Computed values

DD-PBE0 on HSE06 geometries run on diamond (C), Pd at a substitutional site (Pd_C), spin-1/2 defect with charge +1 in a roughly C_3v configuration finished: total spin population on the C atoms = 0.80 electrons, total spin population on the Pd atoms = 0.20 electrons
CCSD(T) with measured sublimation enthalpies run on reaction Ni(dmap)2(g) + 2 Al(C2H5)3(g) → Ni(s) + 2 Al(C2H5)2(dmap)(g) + 2 C2H4(g) + H2(g), dmap: 1-dimethylamino-2-propoxide finished: ΔH_298K for the reaction = -2.33 eV
detailed balance with unit sticking on r2SCAN+rVV10//rev-vdW-DF2 run on surface-bound CH3CHO on aluminum-terminated NiAl(100) (remark: the same calculation in rev-vdW-DF2 missed its lab check on binding energies) finished: log10 k_des(200 °C) in s⁻¹ = -9.8, log10 k_des(300 °C) in s⁻¹ = -4.9, log10 k_des(400 °C) in s⁻¹ = -1.6
hybrid DFT (HSE06) run on wurtzite GaN, Mg–Mn complex (Mg_Ga–Mn_Ga), charge 0, spin 3/2, about Cs symmetry, nucleus: Ga with 4 N at 1.93 to 2.01 Å, 3.18 Å from the atom with the most spin (remark: the isotropic part lacks core polarization) finished: Fermi contact term for ⁶⁹Ga = 17.8 MHz, ⁶⁹Ga anisotropic hyperfine parameter b (A∥ = a + 2b) = 0.91 MHz
ωB97M-V//ωB97X-D3(BJ) run on gas-phase dissociation Co(CO)2(NO)(SMe2)⁺ → Co(CO)2(SMe2)⁺ + NO (remark: not checked against measurements; spin-contaminated) finished: dissociation energy (T = 0 K) = 0.83 eV
LAK with a full core hole on r2SCAN geometries run on indium gallium oxide (amorphous, 1 In per 2 Ga), O atom (neighbours Ga at 1.84 Å (which has 4 O), Ga at 1.88 Å (5 O), In at 2.23 Å (6 O)), sample from quench run 4, no defects, structurally rearranged to lower energy, line broadening of 1 eV, absolute energy scale set by the measured peak of ZnO (remark: not checked against measurements; a learned potential made the glass) finished: O K-edge absorption intensity at the top of peak 1 of 3 (as a cross section) = 0.93 Mb, σ_abs at O K-edge peak 2 of 3 = 0.97 Mb, O K-edge XANES intensity at the top of peak 3 of 3 (as a cross section) = 1.05 Mb
RPBE on r2SCAN geometries run on CHf in Fm-3m, W diffusion by exchange with a vacancy, replacing hafnium, with a hafnium-site vacancy as its partner (remark: not checked against measurements; a lower path may be missing; activation energies built on it missed their lab check) finished: migration barrier in all three dimensions = 5.77 eV, highest transition-state energy among the impurity hops, referenced to the ground-state impurity–vacancy complex = 5.77 eV
DFT (PBEsol) run on In at the Σ5 (310)[001] symmetric tilt grain boundary in fcc Rh, one solute atom per 0.91 nm² (remark: only its sign in r2SCAN was checked against measurements) finished: ΔW_sep per solute atom (Rice-Wang), solute at the most stable site of either fracture surface, negative for embrittlement = -1.13 eV